- Ba5SiSb2 (space group Pnma, No. 62): r²SCAN+rVV10 silicon electric field gradient (V_zz) 1.83 ×10²¹ V/m², asymmetry parameter η of the Si EFG tensor 0.66, antimony electric field gradient (V_zz) 4.42 ×10²¹ V/m², asymmetry parameter η of the Sb EFG tensor 0.86, magnitude of e²qQ/h at the Sb site 58.0 MHz, highest Sb NQR frequency 15.7 MHz
- Nb4GeC2N (space group P-6m2, No. 187): r2SCAN meta-GGA nitrogen electric field gradient (V_zz) -0.32 ×10²¹ V/m², asymmetry parameter η of the N EFG tensor 0.00, magnitude of e²qQ/h at the N site 0.159 MHz, highest N NQR frequency 0.119 MHz
- Au7P10I (space group P-62m): r2SCAN meta-GGA iodine electric field gradient (V_zz) 14.1 ×10²¹ V/m², asymmetry parameter η of the I EFG tensor 0.00, magnitude of e²qQ/h at the I site 235 MHz, highest I NQR frequency 70.5 MHz
- Ca3MnO4 (space group C2/m, No. 12): r²SCAN+U manganese electric field gradient (V_zz) -0.82 ×10²¹ V/m², asymmetry parameter η of the Mn EFG tensor 0.17, magnitude of e²qQ/h at the Mn site 6.58 MHz, highest Mn NQR frequency 1.96 MHz